Task: estimate the DFT-LDA result for rhombohedral Ba$_{2}$SrV$_{2}$O$_{8}$ (R$\bar{3}$m) (remark: doubtful: it includes the strain energy of another functional's geometry).
Answer: enthalpy of mixing ΔH$_{mix}$ from the R$\bar{3}$m end members Ba$_{3}$V$_{2}$O$_{8}$ and Sr$_{3}$V$_{2}$O$_{8}$ 17.28 meV per atom